DFT results

formula; symmetry; system; functional; remark; work function [eV]
C2GePb3(11-20); P3m1; 3.9 Å film; GGA-PBEsol; doubtful; 4.31
Ir4Pt(110); I4/m; 4.3 Å film; LDA; -; 5.51
CaCdPb(10-10); P-62m; 6.7 Å film; GGA-PBEsol; -; 3.37
CHf3N2(110); I4/mmm; 6.9 Å film; rev-vdW-DF2; -; 2.98